DFT results

r2SCAN run on ZnHfGe in #139 finished: perceptual lightness L* = 74, CIELAB red-green coordinate a* = -5, CIELAB yellow-blue coordinate b* = -2, CIE 1976 a,b chroma = 5